DFT results

Q: What does r2SCANh give for chalcopyrite zinc silicon arsenide?
A: The formation energy is -0.30 eV per atom.
Experiment gives it a formation enthalpy of -0.241 eV/atom.